Simulation summary

Task: estimate the r2SCAN result for YRhH4 (C2/m).
Answer: DOS at E_F 0.199 per eV per atom

Task: estimate the r2SCAN+rVV10 result for B₂LuRh₃ (P6/mmm).
Answer: DOS at E_F 0.354 per eV per atom

Q: What does r2SCAN give for CaMgBi2 (P4/nmm)?
A: The DOS at E_F is 0.203 per eV per atom.

Task: estimate the r2SCAN result for γ-HTi (P4₂/mmc).
Answer: DOS at E_F 0.43 per eV per atom

Q: What does r2SCAN give for AuSnTh (Imm2)?
A: The DOS at E_F is 0.345 per eV per atom.

Q: What does r2SCAN give for BaCuAg (P-6m2)?
A: The DOS at E_F is 0.388 per eV per atom.

Task: estimate the r2SCAN result for Be₄C₄LaTh (P4/mmm).
Answer: DOS at E_F 0.303 per eV per atom

Q: What does r2SCAN give for GaLi (P4/mmm)?
A: The DOS at E_F is 0.31 per eV per atom.